(010) monoclinic InGaN₂ surface [Cm, No. 8], 5.0 Å film
functional: GGA-PBEsol
γ_surf: 1.60 J/m^2

FeCoPd2 [Pmmm], (110) surface, 8.8 Å film
functional: EAM (force field)
γ_surf: 1.62 J/m^2

(11-20) WC-type NbN surface [P-6m2, No. 187], 7.3 Å film
functional: GGA-PBE
remark: doubtful: it includes the strain energy of another functional's geometry
γ_surf: 3.04 J/m^2

beta-MnO2 [P42/mnm], (100) surface, 4.5 Å film
functional: GGA-PBEsol
remark: not the ground state; doubtful: it includes the strain energy of another functional's geometry
γ_surf: 1.04 J/m^2

ZrRuN2 [R-3m], (11-20) surface, 6.6 Å film
functional: PET-OMat-S+D3(BJ) (machine-learned potential)
γ_surf: 3.10 J/m^2

(110) cubic LiZn surface [Pm-3m, No. 221], 4.3 Å film
functional: GGA-PBEsol
γ_surf: 0.64 J/m^2

(001) rock-salt CaO surface [Fm-3m, No. 225], 9.7 Å film
functional: rigid-ion Morse (force field)
γ_surf: 0.81 J/m^2
experimental value: CaO (Fm-3m): mean surface energy 1.37 J/m² (powder, 296 K, surface enthalpy from heat of solution, heat of dissolution)

(100) orthorhombic WMoGe₂Si₂ surface [Cmmm, No. 65], 4.7 Å film
functional: PET-OMAD-S (machine-learned potential)
γ_surf: 1.88 J/m^2

(100) alpha-WO₃ surface [P4/ncc, No. 130], 10.7 Å film
functional: PET-OMat-S (machine-learned potential)
remark: doubtful
γ_surf: 0.91 J/m^2

(0001) hexagonal Na₃Bi surface [P6₃/mmc, No. 194], 11.2 Å film
functional: GGA-PBEsol
γ_surf: 0.36 J/m^2

(110) chalcopyrite AgGaSe₂ surface, 4.3 Å film
functional: GGA-PBEsol
γ_surf: 0.35 J/m^2

(100) monoclinic Mg₃Zn₂O₅ surface [C2/m, No. 12], 8.7 Å film
functional: SevenNet-l3i5 (machine-learned potential)
γ_surf: 2.18 J/m^2

(110) tetragonal SnSi₂ surface [I4/mmm, No. 139], 7.1 Å film
functional: MACE-MPA-0 (machine-learned potential)
γ_surf: 0.49 J/m^2

(001) orthorhombic WMo₂Si₆ surface [Immm, No. 71], 9.6 Å film
functional: RPBE
remark: doubtful: it includes the strain energy of another functional's geometry
γ_surf: 2.46 J/m^2

(10-10) rhombohedral Li₄SrP₂ surface [R-3m, No. 166], 3.7 Å film
functional: GGA-PBE
remark: doubtful: it includes the strain energy of another functional's geometry
γ_surf: 0.81 J/m^2

(010) monoclinic KO₃Cl surface, 16.8 Å film
functional: PET-MAD-S 1.6 (machine-learned potential)
γ_surf: 0.24 J/m^2

CuZnAl4 [I422], (100) surface, 6.1 Å film
functional: GGA-PBEsol
γ_surf: 1.13 J/m^2

(11-20) 1H-CaAlSi surface [P-6m2, No. 187], 8.4 Å film
functional: MACE-MPA-0 (machine-learned potential)
γ_surf: 0.96 J/m^2

(110) B2 TiRu surface [Pm-3m, No. 221], 8.7 Å film
functional: GGA-PBE
γ_surf: 2.54 J/m^2

(110) tetragonal MgCdSe₂ surface [I-42d, No. 122], 4.2 Å film
functional: r²SCAN
remark: doubtful: it includes the strain energy of another functional's geometry
γ_surf: 0.39 J/m^2

(010) polar orthorhombic ZrO₂ surface, 10.1 Å film
functional: DFT-LDA
remark: doubtful: it includes the strain energy of another functional's geometry
γ_surf: 2.10 J/m^2
experimental value: ZrO2 (amorphous): mean surface energy 0.7 J/m² (surface enthalpy, derived from experimental data)

(010) monoclinic WGeSi surface [Cm, No. 8], 9.2 Å film
functional: PET-OMat-S (machine-learned potential)
γ_surf: 1.71 J/m^2

(100) orthorhombic CsCuO surface [Cmcm, No. 63], 8.9 Å film
functional: GGA-PBEsol
γ_surf: 0.24 J/m^2

(11-20) rhombohedral AlB₃P₂As₂ surface [R3m, No. 160], 3.4 Å film
functional: PBE+D3(BJ)
remark: doubtful: it includes the strain energy of another functional's geometry
γ_surf: 1.15 J/m^2

(010) MnP-type PdGe surface [Pnma, No. 62], 7.1 Å film
functional: GGA-PBEsol
γ_surf: 1.38 J/m^2

NbSn2 [Fddd], (010) surface, 7.4 Å film
functional: PET-OMat-S (machine-learned potential)
γ_surf: 1.10 J/m^2

(001) anti-rutile Ti₂N surface, 9.1 Å film
functional: WC
remark: doubtful: it includes the strain energy of another functional's geometry
γ_surf: 2.94 J/m^2

Sn2Ge2SeTe3 [Cm], (010) surface, 4.3 Å film
functional: PET-OMat-S (machine-learned potential)
γ_surf: 0.16 J/m^2

(10-10) hexagonal Pd₂Si surface [P-62m, No. 189], 16.8 Å film
functional: GGA-PBE
remark: doubtful: it includes the strain energy of another functional's geometry
γ_surf: 1.44 J/m^2

(001) cubic CsI surface [Fm-3m, No. 225], 7.8 Å film
functional: DFT-LDA
γ_surf: 0.11 J/m^2

(100) tetragonal CsPbBr₃ surface [I4/mcm, No. 140], 7.9 Å film
functional: PET-MAD-S 1.6 (machine-learned potential)
γ_surf: 0.12 J/m^2

(10-10) hexagonal SiC surface [P6₃/mmc, No. 194], 5.0 Å film
functional: GGA-PBE
remark: doubtful: it includes the strain energy of another functional's geometry
γ_surf: 2.60 J/m^2
experimental value: SiC (hexagonal, P63mc): mean surface energy 3 J/m²